First-principles data

Task: estimate the r2SCAN result for ordered In0.25Ga0.75P0.5As0.5 (Pmm2, No. 25).
Answer: lattice constant a 4.006 angstrom, lattice constant b 8.007 angstrom and lattice constant c 11.36 angstrom